Simulation summary

We ran r2SCAN on AgTlTe [P-6m2] and found that its energy relative to the Pnma structure is 25.04 meV/atom.